{"formula": "IrCuSn4", "sg": "I41/amd", "xc": "r2SCAN", "interband ε2 (0.5 eV)": 52, "interband ε2 (0.75 eV)": 47, "interband ε2 (1 eV)": 44, "interband ε2 (1.25 eV)": 39, "interband ε2 (1.5 eV)": 31, "interband ε2 (2 eV)": 31}
{"formula": "AgBi2SbO6", "sg": "R3", "xc": "r2SCAN", "nearest neighbours (Sb–O) [Å]": 1.97, "nearest neighbours (Ag–O) [Å]": 2.26, "nearest neighbours (Bi–O) [Å]": 2.27}